Simulation summary

| Crystal | Space group | Theory | Remark | Excess enthalpy over a mechanical mixture of C2/c SnGe2Se6 and C2/c SnSi2Se6 [meV per atom] |
|---|---|---|---|---|
| Sn2SiGe3Se12 | P1 | M06-SX | doubtful: it includes the strain energy of another functional's geometry | -0.515 |
| SnSiGeSe6 | C2 | hybrid DFT (HSE06) | - | -1.191 |